Task: estimate the r2SCAN+U result for manganese gold fluoride (MnAuF6) (#15).
Answer: sizes of spin moments (with spin-orbit coupling, Mn) 2.59 μB and sizes of spin moments (with spin-orbit coupling, Au) 0.50 μB

Q: What does r²SCAN give for lanthanum manganese tin germanide (LaMn6Sn4Ge2) (#191)?
A: The sizes of spin moments (with spin-orbit coupling, Mn) is 3.76 μB, the sizes of spin moments (with spin-orbit coupling, Ge) is 0.17 μB and the net spin moment (with spin-orbit coupling) is 21.74 μB per formula unit.

Q: What does r²SCAN give for lanthanum cobalt iridium nitride (La2CoIrN) (#123)?
A: The sizes of spin moments (with spin-orbit coupling, Co) is 1.59 μB and the sizes of spin moments (with spin-orbit coupling, N) is 0.16 μB.

Q: What does r2SCAN+rVV10 give for cesium plutonium chloride (CsPuCl14) (#5)?
A: The sizes of spin moments (with spin-orbit coupling, Pu) is 2.91 μB and the net spin moment (with spin-orbit coupling) is 2.67 μB per formula unit.